Calculated properties

SrBiFeZrO6 (space group R3) by r2SCAN (remark: not the ground state; doubtful: two programs disagree under PBEsol) → electron effective mass 3.32 electron masses
2H-BaNiO₃, (112̄0) biaxial strain, ε = -2% by HSE06 → electron effective mass 1.33 electron masses